DFT results

At the rVV10 level, C6Cl2P2S4 in P21/c shows a cell volume per atom of 20 A^3/atom.